Calculated properties

Q: What does r2SCAN+rVV10 give for CaAt2 (P-3m1, no. 164) (biaxially strained by +3% in the (0001) plane)?
A: The conduction-band effective mass is 0.22 m₀.

Q: What does hybrid DFT (HSE06) give for KAu2P (I-42d, no. 122) (remark: doubtful)?
A: The conduction-band effective mass is 0.19 m₀.

Q: What does SCAN give for ordered GaSe0.75S0.25 (Cm, no. 8) (remark: doubtful)?
A: The conduction-band effective mass is 0.39 m₀.

Q: What does GAM give for SrSiF6 (R-3)?
A: The conduction-band effective mass is 0.57 m₀.